Formula  Symmetry  Theory  Result
MnCl6F2  C2/m  r2SCAN+rVV10  average QTAIM atomic volume of Mn 8.5 Å^3; average QTAIM atomic volume of Cl 24.8 Å^3; average QTAIM atomic volume of F 14.3 Å^3
monoclinic Ba2GaLiSe4  P2_1/m  r2SCAN+rVV10  average QTAIM atomic volume of Li 3.8 Å^3; average QTAIM atomic volume of Ba 27.6 Å^3; average QTAIM atomic volume of Ga 13.9 Å^3; average QTAIM atomic volume of Se 37.7 Å^3